Simulation summary

LAK on r2SCAN geometries run on low-density a-InGaZnO₄ (ρ = 5.24 g/cm³), O atom (bonded to 1 In and 2 Ga; 3.78 Å from the defect) at interstitial H (charge +1; as a hydroxyl; nearest metals Ga at 2.3 Å, Zn at 2.6 Å, Zn at 2.8 Å, Ga at 3.3 Å and In at 3.5 Å) (remark: such values missed their lab check; a learned potential made the glass) finished: ¹⁷O quadrupole coupling C_Q (eQV_zz/h) = 4.85 MHz
r2SCAN-D4//ωB97X-D3(BJ) run on gas-phase reaction RuO4 + HOSiH2OSiH2OH → RuO3(OSiH2OSiH2OH)(OH), path: proton relay through the neighboring OH; second reactant: a molecular model of a pair of neighbouring silanols; surface modeled: silica (remark: not checked against measurements; the direct proton transfer may be lower) finished: H(TS) − H(separated reactants) at 298 K on the singlet (S = 0) surface = 96.6 kJ/mol
r2SCAN+rVV10 run on Cu(111) (clean surface), reaction [C6H6N]* + HfCp2Cl2 → Cl* + [C6H6N]Hf(C5H5)2Cl (HfCp2Cl2 = dichlorobis(cyclopentadienyl)hafnium) at a full inhibitor layer of aniline (bound by aniline → C6H6N* + ½ H2; 5.4 per nm²), supercell area of 1.48 nm² (remark: not checked against measurements; a higher saddle may lie on the way; a surface atom is drawn up, over an unknown barrier; an inhibitor lifts off the surface, over an unknown barrier; an unconfirmed saddle) finished: transition-state energy relative to the separated reactants = 1.86 eV, barrier height measured from the adsorbed state = 2.33 eV
scalar-relativistic ωB97M-V run on Ni + Lu system (two neutral atoms in free space), lowest state identified, atoms colliding head-on, vs. initial relative kinetic energy (remark: not checked against measurements) finished: minimum interatomic separation R_min in a collision at 1000 eV = 0.639 Å, minimum interatomic separation R_min in a collision at 3000 eV = 0.465 Å
DD-PBE0 on HSE06 geometries run on monoclinic hafnium oxide in No. 14, carbon-fluorine pair (C(O)–F(O)), charge 0, spin 1/2, on the O site with 4 Hf at a mean 2.20 Å and the O site with 3 Hf at a mean 2.08 Å, about C1 symmetry, nucleus: Hf with 6 O at 2.06 to 2.25 Å and 1 C at 2.24 Å, 2.24 Å from the atom with the most spin (remark: this charge is never the stable one; the isotropic part lacks core polarization) finished: isotropic component of the ¹⁷⁷Hf hyperfine tensor = 60.1 MHz, axial part (A∥ − A_iso)/2 of the ¹⁷⁷Hf hyperfine tensor = 7.50 MHz
ωB97M-V/SMD//B3LYP-D4 run on the aqueous cleavage of the Si-N bond of Si(CH2SiH3)(OH)2-NHSiH3 (a cluster model of SiCN) by water (helped by H3PO4), 3 further explicit waters, etchant at 1 mol/L, associative path (remark: this method missed its lab check; ωB97M-V's Si-N barriers are far below those from measured etch rates) finished: gas-phase electronic contribution to ΔG‡ at 25 °C = -47.1 kJ/mol, implicit solvation term in ΔG‡ (25 °C) = 13.2 kJ/mol, ΔZPE‡ at 25 °C = 16.8 kJ/mol, thermal enthalpy contribution to ΔG‡ at 25 °C = -2.4 kJ/mol, -TΔS term in the Gibbs free energy barrier at 25 °C = 61.2 kJ/mol
RPA+rSE@PBEsol//r2SCAN+rVV10 run on adsorbed HCl on 4H-SiC(000-1):H with every surface C site bearing one H, intact molecule, surface coverage 1.02 nm^-2 (remark: not checked against measurements) finished: Ead (negative values indicate attraction to the surface) = -0.16 eV
rev-vdW-DF2 run on reaction RuCp2* → Ru(cyclo[CCHCHCHCH])(Cp)* + H* on Ru(0001) precovered with 10.1 H per nm², A = 1.59 nm² (remark: this method missed its lab check on clean surfaces' barriers; the search may have missed a lower arrangement of the layer; any barrier to entering the layer is left out) finished: Ea,app (from the gas-phase reactant) = -0.77 eV
r2SCAN meta-GGA run on amorphous oxide with a metal composition of In:Ga:Zn = 10:1:1, O atom (bonded to 3 In; 2.93 Å from the defect) at interstitial H (charge -1; as a hydroxyl; nearest metals In at 2.6 Å, Zn at 2.6 Å, In at 2.7 Å, In at 2.8 Å and Zn at 2.9 Å) (remark: such values missed their lab check; a learned potential made the glass; it may ionize in a larger cell; metals trap two of the electrons, and in HSE06 such forms are almost never as stable as charge +1; the sign means little, as η is near 1) finished: ¹⁷O quadrupole coupling C_Q (eQV_zz/h) = 3.18 MHz, electric field gradient asymmetry parameter = 0.91
B2GP-PLYP-D3(BJ)//ωB97X-D3(BJ) run on the gas-phase dissociative ionization e⁻ + HfCl2(OMe)2 → HfCl(OMe)2⁺ + Cl + 2 e⁻ (remark: not checked against measurements) finished: thermochemical threshold at 0 K = 11.82 eV
r2SCAN meta-GGA run on a-InZnO (In:Zn = 1:2), O atom (bonded to 3 In and 1 Zn; 2.84 Å from the defect) at an O vacancy holding one H (charge +1; as H on metal; the missing O was bonded to 3 In and 1 Zn; nearest metals Zn at 2.1 Å, In at 2.1 Å, In at 2.6 Å, In at 3.1 Å and In at 3.2 Å) (remark: not checked against measurements; a learned potential made the glass; without the cell's charged background, about 0.2 eV higher per unit of positive charge; with the core hole its sign may differ) finished: initial-state O 1s binding energy relative to the average for oxygen in the defect-free film = 0.22 eV, initial-state oxygen 1s core-electron binding energy minus that of the same atom without the defect = 0.05 eV
a mean-field microkinetic model on r2SCAN+rVV10//rev-vdW-DF2 (worse than guessing on published processes) run on TiAl growth by thermal ALD from alternating pulses of TiI₄ (first) and Al(CH₃)₃ (second) on a γ-TiAl(110) substrate with Al termination, doses: 10 Pa for 2 s then 100 Pa for 10 s, with 5 s purges (remark: this model missed its lab check; saturation is unsure, as dense layers rebuild the surface; the slab's lower magnetic state isn't used; no growth of TiAl, with solid TiC favoured; that may be false, as this functional puts deposition too far uphill; not yet steady; the outcome rests on a by-product's vapour pressure, which is very unsure) finished: net Al growth per cycle at 200 °C = 0.029 atoms/nm², net Ti growth per cycle at 200 °C = 0.027 atoms/nm²
r2SCAN meta-GGA run on silicon in No. 227, ordered alloy with As substituting for 1 of 8 Si atoms, neutral Si₇As supercell, space group P-43m, uniaxial tension along [111], all other stress components relaxed finished: shortest Si–As bond length at peak stress among bonds present in the unstrained crystal = 2.4 Å, maximum Si–As bond length at peak stress (bonds as defined in the unstrained crystal) = 3.24 Å, shortest interatomic distance d(Si–Si) at the highest stress for pairs that were neighbours before straining = 2.31 Å, longest Si–Si bond length at peak stress (bonds as defined in the unstrained crystal) = 2.79 Å
r2SCAN+rVV10 run on methylated amorphous SiO2 (a model of SiOCH), with 2.8 Si-CH3 and 1.4 OH per nm², dichlorobis(cyclopentadienyl)hafnium adsorbed, 1.45 nm² cell (remark: not checked against measurements; one patch of a glass that a learned potential made; the slab may have a lower form) finished: adsorption energy of the intact molecule, negative when bound = -0.89 eV
r2SCAN+rVV10 run on LaAlO₃ with an amorphous structure, reaction La-O + NH3 → La-NH2 + H-O of one molecule with one La-O bond, one bond selected for low ETS, r = 2.28 Å, CN(attacked La) = 6 O, CN(leaving O) = 3 La, θ(La–O–La) = 103° and 114° relative to the bond (remark: this method missed its lab check on reaction energies; a learned potential made the glass; other bonds change too; the search is unsure in glasses with a metal; the attacked bond doesn't fully break) finished: E(product) − E(empty glass) − E(free molecule) = -0.49 eV
HSE06 hybrid DFT run on diamond-cubic Ge in Fd-3m, C migration by the interstitial mechanism, path: the lowest for long-range travel, charge 0 (remark: the same calculation in r2SCAN missed its lab check) finished: migration volume (positive if pressure raises the barrier) = 3.5 Å³, rate of change of the diffusion barrier with equibiaxial tensile strain in the (001) plane, lowest value over orientations = -44 meV/%, biaxial strain sensitivity of the activation energy for migration, (001) plane, tension positive, signed maximum over orientations = 27 meV/%, minimum strain derivative of the migration barrier over orientations, uniaxial stress along [110] (tensile strain positive) = -66 meV/%, maximum strain derivative of the migration barrier over orientations, uniaxial stress along [110] (tensile strain positive) = 27 meV/%
ωB97M-V//ωB97X-D3(BJ) run on gas-phase dissociative electron attachment e⁻ + 1-C6H12 → CH3CH2CH2CHCHCH2 + H⁻, parent molecule: 1-hexene (remark: not checked against measurements) finished: thermochemical threshold at 0 K = 2.80 eV
PBEsol on r2SCAN geometries run on nickel monosilicide in No. 62, yttrium-on-nickel substitution (Y(Ni)), rich conditions defined by equilibrium with the elemental solids or by vacancy formation energies falling to zero, other intermetallic or compound phases disregarded (remark: not checked against measurements) finished: heat of solution of bulk yttrium at the Ni-rich limit = 3.57 eV, heat of solution of bulk yttrium at the Si-rich limit = 2.39 eV
r2SCAN meta-GGA run on N₂ interstitial in amorphous In-Ga oxide with a cation ratio of In:Ga = 1:5, defect charge 0, in molecular form as N₂, without metal–nitrogen bonding (remark: a learned potential made the glass) finished: d(N–N) = 1.094 Å, highest harmonic LVM wavenumber of the defect in a rigid host = 2396 cm^-1, ⟨q_Bader⟩ of those N atoms = -0.03 e
PBEsol on HSE06 geometries run on wurtzite GaN in P63mc, interstitial Fe, charge +2, spin 2, about Cs symmetry, nucleus: Ga with 4 N at 1.93 to 1.98 Å, 4.06 Å from the atom with the most spin, mean of 2 alike (remark: the isotropic part lacks core polarization) finished: isotropic hyperfine parameter a(⁶⁹Ga) = 28.2 MHz, ⁶⁹Ga anisotropic hyperfine parameter b (A∥ = a + 2b) = 2.06 MHz
transition-state theory on HSE06-D3(BJ)//r2SCAN+rVV10 run on amorphous Si₃N₄ with surface densities of 4.3 NH₂ and 4.3 NH per nm², reaction N-H* + PH3 → N-PH2* + H2, surface cell area 1.16 nm², p = 10 Pa (remark: r2SCAN+rVV10 missed its lab check on sticking probabilities; its edge-sharing tetrahedra may be unusually reactive; one patch of a glass that a learned potential made; the slab has a lower form) finished: base-10 logarithm of the per-site net rate in s⁻¹ at 150 °C, assuming no competing reactions = -23.0, base-10 logarithm of the per-site net rate in s⁻¹ at 250 °C, assuming no competing reactions = -18.5, base-10 logarithm of the per-site net rate in s⁻¹ at 350 °C, assuming no competing reactions = -15.5, base-10 logarithm of the per-site net rate in s⁻¹ at 450 °C, assuming no competing reactions = -13.3
rev-vdW-DF2 run on Si atom adsorbed on the Ni(111) surface finished: net adsorbate charge (Bader partitioning of the electron density) = 0.53 e, work function change upon adsorption at one adsorbate per 0.85 nm² = -0.13 eV, harmonic ν_max of the adsorbate = 333 cm^-1
r2SCAN on r2SCAN+rVV10 geometries run on non-crystalline SiOCN with 11 atom % H (represented by Si₄₀O₄₀N₁₈C₁₀H₁₄), reaction Si-O + H2O → Si-OH + H-O of one molecule with one Si-O bond, attack at the Si of one SiO2N2 unit, 1.65 Å bond picked for low saddle-point energy, leaving O shared by 2 Si with a bridging angle of 134° (remark: the same calculation in r2SCAN+rVV10 missed its lab check on reaction energies; the glass is a bond-switching model) finished: E(product) − E(empty glass) − E(free molecule) = -0.73 eV
ωB97M-V//r2SCAN+rVV10 with a CCSD(T) cluster correction run on Si₀.₅Ge₀.₅(100)-(2×1) slab with every dimer atom bonded to a single H, etch step (*Ge)(*Si)SiF2 + HF(g) → (*Si)SiF3 + *GeH (HF breaking the Si-Ge back bond; once the site has reacted with 1 HF), initial bonded neighbors of one Si at the site: F 1.60 Å, F 1.60 Å, Si 2.35 Å, Ge 2.38 Å, 1.22 nm² slab cell (remark: r2SCAN+rVV10 missed its lab check on barriers; one random arrangement of the alloy) finished: barrier height measured from the adsorbed state = 1.69 eV, transition-state energy relative to the separated reactants = 1.55 eV, activation energy of the reverse reaction = 2.65 eV, overall activation energy, taken as the largest climb from any state to a later one = 1.69 eV